Simulation summary

Sc2Ni2Si in Immm by HSE12s → bulk modulus B 132 GPa
Sb2OSSe in C2/m by HSE06+D3(BJ) → bulk modulus B 37 GPa
Ba2AlNbO6 in Fm-3m by PBEsol → bulk modulus B 174 GPa
ScTiRh4Ge4 in Cmmm by PET-OMAD-S (machine-learned potential) → bulk modulus B 155 GPa
MgIn2Te4 in P-42m by PBEsol → bulk modulus B 27 GPa
SrNbF7 in P21/m by PBEsol → bulk modulus B 54 GPa
InGaAlN3 in P3m1 by PBEsol → bulk modulus B 169 GPa
AuAgCu in I4mm by PBEsol → bulk modulus B 150 GPa
LiAlS2O8 in C2/m by SevenNet-0+D3(BJ) (machine-learned potential) → bulk modulus B 57 GPa
CaPdPtGa2 in I-4m2 by PET-OMat-S (machine-learned potential) → bulk modulus B 81 GPa
AgCuIn2Se4 in I-42m by PBEsol → bulk modulus B 59 GPa
Nb6GaBi in Pm-3 by MACE-MPA-0 (machine-learned potential) → bulk modulus B 151 GPa